DFT results

[r2SCAN] C at the hcp Ru Σ7 (21-30)[0001] symmetric tilt GB, one solute atom per 0.61 nm² (remark: this method missed its lab check): energy change on moving the solute from an interstitial site in bulk Ru to the most stable segregation site = -1.30 eV
[RPBE] H segregant at the Ti-terminated Ru(0001)/TiN(111) coincidence interface, one solute atom per 1.01 nm², matched at 16:13 surface cells, rotated by 13.9°, TiN strained by 0.3% and 0.3% (remark: not checked against measurements; an idealized interface, with no sites tried inside the TiN): energy change on moving the solute from an interstitial site in bulk Ru to the most stable segregation site = -0.47 eV
[r2SCAN] Ru(0001)/β-Si3N4(0001) CSL heterointerface containing O, most stable interstitial site, one solute atom per 1.58 nm², matched at 25:3 surface cells, rotated by 30°, Si3N4 strained by 2.6% and 2.6% (remark: not checked against measurements; an idealized interface, with no sites tried inside the Si3N4): segregation energy relative to an interstitial site in bulk Ru (negative = favorable segregation) = -3.43 eV